## ZnCdMgS₃ in P3m1, bromine at the sulfur position (Br_S) (next to 3 Cd and 3 Zn), substituted fraction x = 1/12
GGA-PBE results
remark: doubtful: it includes the strain energy of another functional's geometry
substitution energy: 0.34 eV

## cubic CdF₂(110) surface, slab thickness = 7.7 Å
GGA-PBE results
conduction band minimum below the vacuum level: 4.68 eV
measured: CdF2 (fluorite, Fm-3m): electron affinity 4 eV (single crystal, photoemission yield)

## ordered InSe₀.₅S₀.₅ in R3m
HSE06@PBE results
calculated maximum gap around the Fermi energy: 1.116 eV
calculated E_LUMO − E_HOMO: 1.116 eV

## AlNaKCsH₆ in F-43m
PET-OMat-S (machine-learned potential) results
G_VRH: 16.90 GPa
VRH Young's modulus: 41.62 GPa
maximum zone-centre vibrational frequency of the computational cell: 1443 cm⁻¹
E_mix (ref. Cs₂NaAlH₆ and K₂NaAlH₆, both Fm-3m): 9.383 meV/atom
ν_VRH: 0.231
polycrystalline longitudinal elastic wave velocity vl: 4.361 km/s

## CuSe₂(100) surface in Pnnm, slab thickness = 5.1 Å
GGA-PBE results
electronic density of states near the Fermi level (within about 0.2 eV): 0.619 states/eV per atom

## HgCd₂SeTe₂ in P3m1, neutral antisite mercury on the selenium sublattice (Hg_Se), relative to the pure elements, supercell of 24 atoms
GGA-PBEsol results
E_form: 2.52 eV

## Ba2YTaO6 in Fm-3m, (110) surface, 12.0 Å film
GGA-PBE results
valence band maximum below the vacuum level: 5.21 eV

## CdZn₃Mg₄Te₈ in R3m
PET-OMat-S (machine-learned potential) results
stiffness matrix element C44: 12.47 GPa
maximum zone-centre vibrational frequency of the computational cell: 271.6 cm⁻¹
E_mix (ref. MgCdTe₂ and MgZnTe₂, both R3m): 1.543 meV/atom

## Sn2SSe3 in Pc
r2SCAN+D3(BJ) results
lattice constant a: 6.168 Å
b: 7.572 Å
unit-cell parameter c: 6.551 Å
lattice angle β of the conventional cell: 90.06 degrees

## rhombohedral perovskite CsGeBr₃(11-20) surface, slab thickness = 8.0 Å
GGA-PBE results
conduction band minimum below the vacuum level: 3.22 eV

## scheelite WSrO₄, nitrogen at the oxygen position (N_O), doped with 12.5% nitrogen
GGA-PBEsol results
total magnetic moment per cell: 1 μ_B
maximum local spin moment: 0.469 μ_B

## SnHfS₄ in Imma
GGA-PBEsol results
calculated band gap: 0.34 eV